Computed values

| Formula | Space group | Theory | Mean hole mass [mₑ] |
|---|---|---|---|
| CuMgBeAlS4 | #7 | r2SCAN, averaged at 300 K, over all directions | 4.71 |
| Ag2Al6AsP3S4 | #6 | r2SCAN, without spin-orbit coupling, averaged at 300 K, over all directions | 0.79 |
| Ba8Bi8AtCl39 | #3 | r2SCAN, without spin-orbit coupling, averaged at 300 K, over all directions | 1.01 |
| LiBaTeI | P-3m1 | r2SCAN+rVV10, without spin-orbit coupling, averaged at 300 K, over all directions | 2.01 |
| InGa2AlO6 | #15 | r2SCAN+rVV10, averaged at 300 K | 2.22 |
| As2S9 | #155 | r2SCAN+rVV10, without spin-orbit coupling, averaged at 300 K, over all directions | 3.56 |
| Ca2ZnO3 | Cmc21 | r2SCAN, averaged at 300 K, over all directions | 2.37 |
| IrAsS | Pca21 | r2SCAN, without spin-orbit coupling, averaged at 300 K, over all directions | 0.79 |
| LiSbO3 | #148 | r2SCAN+rVV10, averaged at 300 K | 5.39 |
| weberite-type La3TaO7 | #63 | r2SCAN+rVV10, without spin-orbit coupling, averaged at 300 K, over all directions | 2.22 |